DFT results

At the r2SCAN level, a neutral Nb vacancy in NbP in I41md (Nb-rich) shows a defect formation energy of 4.86 eV.
According to r2SCAN, a neutral Rb vacancy in RbGe3TaO9 in P-6c2 (Rb-rich) has a defect formation energy of 6.31 eV.
According to r2SCAN, a neutral Ir vacancy in tetragonal Fe7Ir in P4/mmm (Ir-rich growth conditions) has a defect formation energy of 2.84 eV.
According to r2SCAN, a neutral B vacancy in orthorhombic Ni3B in Pnma (B-rich growth conditions) has a defect formation energy of 1.93 eV.
At the r2SCAN level, a neutral O vacancy in cubic Y2O3 in Ia-3 (O-rich growth conditions) shows a defect formation energy of 7.02 eV.
According to r2SCAN+rVV10, a neutral Se vacancy in orthorhombic AgInTeSe in I212121 (Se-rich growth conditions) has a defect formation energy of 2.17 eV.
At the r2SCAN+rVV10 level, a neutral Te vacancy in tetragonal AgMg2AlTe4 in I-42m (Te-rich growth conditions) shows a defect formation energy of 3.09 eV.
According to r2SCAN, a neutral O vacancy in α-cristobalite SiO2 in P41212 (O-rich growth conditions) has a defect formation energy of 5.49 eV.
According to r2SCAN, a neutral O vacancy in monoclinic Ga2Ti7O6 in C2/m (4i site at (0.31, 0, 0.54), O-rich conditions) has a defect formation energy of 5.68 eV.
According to r2SCAN, a neutral Ba vacancy in monoclinic BaIrO3 in C2/c (Wyckoff position 8f (0.01, 0.33, 0.59), in the Ba-rich limit) has a defect formation energy of 6.46 eV.
At the r2SCAN+rVV10 level, a neutral Te vacancy in cubic ZnTe in F-43m (Te-rich growth conditions) shows a defect formation energy of 3.56 eV.
At the r2SCAN level, a neutral P vacancy in YZnPO in R-3m (P-rich) shows a defect formation energy of 3.23 eV.
At the r2SCAN level, a neutral Ge vacancy in YCoGe in Pnma (Ge-rich) shows a defect formation energy of 3.58 eV.
At the r2SCAN+rVV10 level, a neutral Ge vacancy in monoclinic Ge(SO4)2 in C2/c (Ge-rich growth conditions) shows a defect formation energy of 8.55 eV.
According to r2SCAN, a neutral B vacancy in orthorhombic Sr5(BO3)3F in Pnma (B-rich chemical potential, lattice site 4c, frac. coords. [0.22, 0.25, 0.61]) has a defect formation energy of 9.09 eV.
According to r2SCAN, a neutral N vacancy in cubic Ti4CN3 in Pm-3m (N-rich growth conditions) has a defect formation energy of 3.11 eV.
At the r2SCAN+rVV10 level, a neutral Sn vacancy in rhombohedral SnGeTe2 in R3m (Sn-rich growth conditions) shows a defect formation energy of 0.01 eV.
According to r2SCAN, a neutral O vacancy in alpha-PbO2-type GeO2 (O-rich growth conditions) has a defect formation energy of 4.93 eV.
At the r2SCAN level, a neutral Al vacancy in rhombohedral Ba2Mg12Al5 in R-3m (9d (0.5, 0, 0.5), Al-rich chemical potentials) shows a defect formation energy of 0.79 eV.
At the r2SCAN level, a neutral Ca vacancy in CaNi4Sn2 in I4/mcm (Ca-rich) shows a defect formation energy of 2.92 eV.
According to r2SCAN+rVV10, a neutral Sb vacancy in InGaSb2 in I-42d (Sb-rich) has a defect formation energy of 2.86 eV.
At the r2SCAN level, a neutral Cu vacancy in rhombohedral Sc4PtCu2Al in R-3m (Cu-rich growth conditions) shows a defect formation energy of 1.04 eV.
According to r2SCAN+rVV10, a neutral V vacancy in V2Se9 in C2/c (V-rich) has a defect formation energy of 4.42 eV.
According to r2SCAN, a neutral Ru vacancy in hexagonal TiRuP in P-62m (Ru-rich growth conditions) has a defect formation energy of 1.18 eV.
According to r2SCAN, a neutral Ag vacancy in tetragonal ScPd2Ag in P4/mmm (Ag-rich growth conditions) has a defect formation energy of 0.96 eV.
According to r2SCAN, a neutral Mn vacancy in orthorhombic Mn3B4 in Immm (2a site (0, 0, 0), Mn-rich conditions) has a defect formation energy of 2.18 eV.
At the r2SCAN level, a neutral C vacancy in Cr3C in Pnma (C-rich) shows a defect formation energy of 2.02 eV.
At the r2SCAN level, a neutral Al vacancy in theta-CuAl2 (Al-rich growth conditions) shows a defect formation energy of 1.35 eV.
According to r2SCAN, a neutral Mg vacancy in B2 LaMg in Pm-3m (Mg-rich growth conditions) has a defect formation energy of 1.19 eV.
At the r2SCAN level, a neutral Mn vacancy in tetragonal MnGa3 in P42/mnm (Mn-rich growth conditions) shows a defect formation energy of 1.59 eV.
At the r2SCAN level, a neutral Ba vacancy in orthorhombic BaCoOS in Cmcm (Ba-rich growth conditions) shows a defect formation energy of 5.41 eV.
At the r2SCAN level, a neutral O vacancy in MgSiO3 in Pbca (site 8c at 0.17 0.2 0.72, O-rich) shows a defect formation energy of 6.01 eV.